DFT results

CsK₂(CO₃)₂ [C2/m, no. 12] by DFT-r2SCAN => magnetization 0.058 T, Fermi-level spin polarization -100 %
Mn₆CoIr [Cmmm, no. 65] by DFT-r2SCAN => magnetization 0.91 T, Fermi-level spin polarization -33 %